Calculated properties

r²SCAN+D4 predicts that InAl4P4As in Imm2 (remark: doubtful) has an effective mass of electrons of 0.38 m_0. LDA predicts that tetragonal BiOCl in P4/nmm has an effective mass of electrons of 0.36 m_0. PBEsol predicts that orthorhombic BaPb4Te4S in Immm, No. 71 has an effective mass of electrons of 0.16 m_0. mBJ predicts that monoclinic NaLiMgTe2 in Cm, No. 8 has an effective mass of electrons of 0.26 m_0. HSEsol+SOC predicts that a sheet of InTaOBr4 in C2 (2 layers) has an effective mass of electrons of 0.46 m_0. LDA gives a two-dimensional (2D) nanosheet of monoclinic ScBi2SbSe6 in Cm, No. 8 (1-layer) an effective mass of electrons of 0.22 m_0. PBEsol predicts that orthorhombic MgHf2O5 in Cmcm, No. 63 has an effective mass of electrons of 0.48 m_0. r2SCAN gives monoclinic Ga2AlAsSe3 in Cm, No. 8 an effective mass of electrons of 0.13 m_0. PBEsol predicts that hexagonal CaHgO2 in P63/mmc, No. 194 has an effective mass of electrons of 0.58 m_0. PBEsol gives Nb2CoIrPb2 in P-4m2 an effective mass of electrons of 0.31 m_0. rVV10 predicts that monoclinic Pb4SnGeBr12 in C2/m, No. 12 has an effective mass of electrons of 0.44 m_0. mTASK gives a sheet of Hf2SnS4Se2 in Cm (2 layers) an effective mass of electrons of 0.49 m_0. HSE06 predicts that monoclinic CdAl4Sb3AsSe in Pm, No. 6 has an effective mass of electrons of 0.15 m_0. r2SCAN gives monoclinic Cu3AgCd2Si2S4Te4 in C2, No. 5 an effective mass of electrons of 0.18 m_0. PBEsol predicts that Pb5Se4Te in Immm (remark: doubtful: the gap is so narrow that the bands may be inverted) has an effective mass of electrons of 0.12 m_0. r²SCAN+rVV10 gives hexagonal PbAt2 in P63mc, No. 186 an effective mass of electrons of 0.22 m_0. PBEsol+D3(BJ) predicts that BaBi2F12 in P-1 has an effective mass of electrons of 0.90 m_0. BLYP predicts that monoclinic Li6P2Te7Se in Pm, No. 6 has an effective mass of electrons of 0.78 m_0. LDA predicts that chalcopyrite MgSnSb2 (remark: doubtful: the gap is so narrow that the bands may be inverted) has an effective mass of electrons of 0.03 m_0. LDA gives a two-dimensional (2D) nanosheet of trigonal GeBiTe3 in P-31m, No. 162 (4-layer stack) an effective mass of electrons of 0.08 m_0. r2SCAN predicts that orthorhombic Cs3KRb2S6 in Imm2, No. 44 has an effective mass of electrons of 0.70 m_0. r2SCAN predicts that monoclinic In2Sn2O7 in C2/m, No. 12 has an effective mass of electrons of 0.23 m_0. HSE06+D3 predicts that rhombohedral Zn4TeSe3 in R-3m, No. 166 has an effective mass of electrons of 0.23 m_0. AM05 gives tetragonal Ga5P4As in I-4m2, No. 119 (remark: doubtful) an effective mass of electrons of 0.16 m_0.